[DFT-r2SCAN] Ta3Al2 (P4_132): avg. Bader vol. (Ta) = 19.1 Å^3, avg. Bader vol. (Al) = 13.2 Å^3
[r²SCAN+U+rVV10] TiF (R-3m): avg. Bader vol. (Ti) = 13.7 Å^3, avg. Bader vol. (F) = 13.1 Å^3
[r²SCAN+U] ZrGeMoO6 (P4_2nm): avg. Bader vol. (Zr) = 9.9 Å^3, avg. Bader vol. (Ge) = 6.2 Å^3, avg. Bader vol. (Mo) = 10.7 Å^3, avg. Bader vol. (O) = 12.4 Å^3
[r²SCAN+rVV10] IrF4 (Cmce): avg. Bader vol. (Ir) = 12.0 Å^3, avg. Bader vol. (F) = 12.2 Å^3
[DFT-r2SCAN] Ti10PtSb5 (I422): avg. Bader vol. (Ti) = 12.6 Å^3, avg. Bader vol. (Pt) = 25.7 Å^3, avg. Bader vol. (Sb) = 27.8 Å^3
[DFT-r2SCAN] La6Cu6O17 (P312): avg. Bader vol. (La) = 18.4 Å^3, avg. Bader vol. (Cu) = 11.4 Å^3, avg. Bader vol. (O) = 13.3 Å^3
[r²SCAN+rVV10] Sr2LaN2 (R-3m): avg. Bader vol. (Sr) = 32.4 Å^3, avg. Bader vol. (La) = 20.1 Å^3, avg. Bader vol. (N) = 19.5 Å^3
[DFT-r2SCAN] Na2BeS2 (Ibam): avg. Bader vol. (Na) = 9.4 Å^3, avg. Bader vol. (Be) = 2.0 Å^3, avg. Bader vol. (S) = 35.4 Å^3
[DFT-r2SCAN] Ca2Pd4Sb3As (P-4m2): avg. Bader vol. (Ca) = 15.0 Å^3, avg. Bader vol. (Pd) = 22.0 Å^3, avg. Bader vol. (Sb) = 25.8 Å^3, avg. Bader vol. (As) = 22.3 Å^3
[DFT-r2SCAN] LaPtGa (P6_3/mmc): avg. Bader vol. (La) = 21.6 Å^3, avg. Bader vol. (Pt) = 28.5 Å^3, avg. Bader vol. (Ga) = 18.3 Å^3
[DFT-r2SCAN] Ag2SnTeO6 (C2/m): avg. Bader vol. (Ag) = 16.1 Å^3, avg. Bader vol. (Sn) = 9.7 Å^3, avg. Bader vol. (Te) = 8.4 Å^3, avg. Bader vol. (O) = 11.6 Å^3
[DFT-r2SCAN] Li5NpO6 (C2/m): avg. Bader vol. (Li) = 3.0 Å^3, avg. Bader vol. (Np) = 12.8 Å^3, avg. Bader vol. (O) = 14.3 Å^3
[DFT-r2SCAN] Ba4Bi2O9 (P-1): avg. Bader vol. (Ba) = 24.3 Å^3, avg. Bader vol. (Bi) = 13.0 Å^3, avg. Bader vol. (O) = 15.5 Å^3
[r²SCAN+rVV10] TlPb2Cl6 (P4_2/mnm): avg. Bader vol. (Tl) = 23.6 Å^3, avg. Bader vol. (Pb) = 24.3 Å^3, avg. Bader vol. (Cl) = 34.7 Å^3
[DFT-r2SCAN] Hf5Sn3 (P6_3/mcm): avg. Bader vol. (Hf) = 18.1 Å^3, avg. Bader vol. (Sn) = 28.1 Å^3
[DFT-r2SCAN] Fe2TaGe (Fm-3m): avg. Bader vol. (Fe) = 11.9 Å^3, avg. Bader vol. (Ta) = 13.5 Å^3, avg. Bader vol. (Ge) = 14.7 Å^3
[DFT-r2SCAN] BaAt2O7H2 (C2/c): avg. Bader vol. (Ba) = 23.4 Å^3, avg. Bader vol. (At) = 18.9 Å^3, avg. Bader vol. (O) = 16.0 Å^3, avg. Bader vol. (H) = 1.6 Å^3
[DFT-r2SCAN] Sc4TiAl3 (P4/mmm): avg. Bader vol. (Sc) = 13.1 Å^3, avg. Bader vol. (Ti) = 21.2 Å^3, avg. Bader vol. (Al) = 28.4 Å^3
[DFT-r2SCAN] Li2AgRuF8 (Cmmm): avg. Bader vol. (Li) = 3.2 Å^3, avg. Bader vol. (Ag) = 16.2 Å^3, avg. Bader vol. (Ru) = 10.1 Å^3, avg. Bader vol. (F) = 14.1 Å^3
[DFT-r2SCAN] NbZn16 (Cmcm): avg. Bader vol. (Nb) = 15.7 Å^3, avg. Bader vol. (Zn) = 14.4 Å^3
[r²SCAN+rVV10] K3La2ScSe6 (C2/m): avg. Bader vol. (K) = 21.6 Å^3, avg. Bader vol. (La) = 22.1 Å^3, avg. Bader vol. (Sc) = 11.4 Å^3, avg. Bader vol. (Se) = 39.5 Å^3
[DFT-r2SCAN] RhCuAl2 (Cmme): avg. Bader vol. (Rh) = 25.2 Å^3, avg. Bader vol. (Cu) = 15.2 Å^3, avg. Bader vol. (Al) = 6.2 Å^3
[r²SCAN+rVV10] In3SnBi (C2/m): avg. Bader vol. (In) = 26.5 Å^3, avg. Bader vol. (Sn) = 28.3 Å^3, avg. Bader vol. (Bi) = 32.9 Å^3
[r²SCAN+rVV10] K2LiNpSe4 (P2/m): avg. Bader vol. (K) = 21.3 Å^3, avg. Bader vol. (Li) = 4.1 Å^3, avg. Bader vol. (Np) = 19.8 Å^3, avg. Bader vol. (Se) = 38.2 Å^3